First-principles data

When the gas-phase dissociative ionization e⁻ + InH3(PH3) → InH2(PH3)⁺ + H + 2 e⁻ is calculated with CCSD(T)//ωB97X-D3(BJ) (remark: not checked against measurements), the thermochemical threshold E_th(0 K) is 8.94 eV.

When the gas-phase ion-pair formation e⁻ + FeCp(SiH3)(CO) → FeCp(CO)⁺ + SiH3⁻ + e⁻ is calculated with PBE0-D3(BJ)//ωB97X-D3(BJ) (remark: not checked against measurements; a ground state's spin is unsure), the thermochemical threshold E_th(0 K) is 7.65 eV.

We ran ωB97M-V//ωB97X-D3(BJ) on the gas-phase dissociative electron attachment e⁻ + Ta(NtBu)Br3 → Ta(NtBu)Br2 + Br⁻ (remark: not checked against measurements) and found that its thermochemical threshold E_th(0 K) is 0.90 eV.

We ran r2SCAN-D4//ωB97X-D3(BJ) on the SiHCl + Cl⁻ channel of DEA to gaseous SiHCl2 (remark: not checked against measurements) and found that its thermochemical threshold E_th(0 K) is 0.11 eV.